amorphous InGaZnO4 (cooled at 270 K/ps), Ga atom (bonded to 5 O; 3.54 Å from the defect) at interstitial H (charge -1; as H on metal; nearest metals Zn at 1.6 Å, In at 1.8 Å, Ga at 2.5 Å, Zn at 3.0 Å and In at 3.2 Å) by DFT (r2SCAN) (remark: such values missed their lab check; a learned potential made the glass; usually not the lowest form at this charge) → ⁷¹Ga quadrupole coupling constant (C_Q) -19.6 MHz, EFG asymmetry parameter η 0.28